crystal	symmetry	case	functional	remark	result
CdSnSCl₂	No. 63	-	rev-vdW-DF2	-	conduction-band effective mass 0.45 m_0
tetragonal ScTiO	P4/nmm	-	PBEsol	-	density of states N(E) averaged over approximately E<sub>F</sub> ± 0.4 eV 0.816 states/eV per atom
Hf3ZrRh2	P4mm	Nb substituting for Zr, 1 in 4	rMS-RPBEl	doubtful: it includes the strain energy of another functional's geometry	substitutional energy 0.39 eV
trigonal arsenic selenide (As<sub>2</sub>Se<sub>3</sub>)	P-3m1	ultrathin sheet, 2-layer	rVV10	-	ionization energy 5.48 eV